Calculated properties

Crystal & System & Method & Remark & Result \\
\hline
SiO$_2$ film on the Si(110) substrate & Si atom (bonded to 1 F at 1.57 Å and 3 O at 1.58 to 1.61 Å; bonded to the added F; 4.3 Å into the amorphous SiO2 from the interface) at a Si dangling bond (backed by three O) with added F (charge 0; 4.6 Å into the amorphous SiO2 from the interface) in a stack & HSE06 ΔSCF & atoms' shifts narrowly missed their lab check; one small model of the interface; the frozen core made Si's shifts 12% too large in test molecules & core-level Si 2p binding-energy shift (relative to the same atom without the defect) 0.92 eV \\
SiO2 on GaN(1-100) & Si atom (bonded to 3 O at 1.62 to 1.66 Å and 1 Si at 2.44 Å; 1.4 Å from the defect's centre; 5.7 Å into the amorphous SiO2 from the interface) at an O vacancy (charge 0; 5.5 Å into the amorphous SiO2 from the interface) in a stack & PBEsol ΔSCF on HSE06 geometries & atoms' shifts narrowly missed their lab check; one small model of the interface; the frozen core made Si's shifts 12% too large in test molecules & core-level Si 2p binding-energy shift (relative to the mean line inside the amorphous SiO2 without the defect) -0.38 eV; initial-state part of the Si 2p shift (relative to the mean line inside the amorphous SiO2 without the defect) 0.05 eV; final-state (screening) part of the Si 2p shift (relative to the mean line inside the amorphous SiO2 without the defect) -0.43 eV \\
SiO2 on the polar faces of 4H-SiC & Si atom (bonded to 4 C at 1.86 to 1.89 Å; 2.5 Å from the defect's centre; 1.4 Å into the 4H-SiC from the interface at the C face (000-1) of 4H-SiC) at a C dangling bond (backed by three Si) with added NH2 (charge 0; 0.6 Å into the amorphous SiO2 from the interface at the C face (000-1) of 4H-SiC) in a stack & HSE06 ΔSCF & atoms' shifts narrowly missed their lab check; one small model of the interface; the frozen core made Si's shifts 12% too large in test molecules & core-level Si 2p binding-energy shift (relative to the mean line inside the 4H-SiC without the defect) -0.19 eV \\
Si$_4$O$_5$N$_2$ film on the Si(001) substrate & Si atom (bonded to 3 O at 1.59 to 1.78 Å and 1 Si at 2.32 Å; 1.7 Å from the defect's centre; 0.9 Å into the amorphous Si4O5N2 from the interface) at an N vacancy (charge +1; 1.9 Å into the amorphous Si4O5N2 from the interface) in a stack & r²SCAN ΔSCF on HSE06 geometries & atoms' shifts narrowly missed their lab check; one small model of the interface; atoms move off their sites; the frozen core made Si's shifts 12% too large in test molecules & core-level Si 2p binding-energy shift (relative to the same atom without the defect) 1.40 eV \\